First-principles data

intermetallic W3MnIr4 in I4/mmm; r2SCAN; ΔHf -0.29 eV atom⁻¹
BaMgAg2 in Pmmn; r2SCAN; interband contribution to ε2 at 3 eV 4.4; interband contribution to ε2 at 5 eV 3.1